Simulation summary

PBEsol on r2SCAN+rVV10 geometries run on Sr4Zr3O10 in the Ruddlesden-Popper structure, film with 0% equibiaxial strain in the (001) plane, P21/c symmetry, Ruddlesden-Popper prototype cell axes, a ≤ b (remark: not checked against measurements; the Ruddlesden-Popper cell can't hold tilts that may lower it) finished: mean Born effective charge Z*aa of Sr = 2.43 e, mean Sr BEC along b = 2.43 e, average dynamical effective charge of strontium in the c direction = 2.58 e, mean Born effective charge Z*aa of Zr = 5.88 e, mean Zr BEC along b = 5.88 e, average dynamical effective charge of zirconium in the c direction = 5.51 e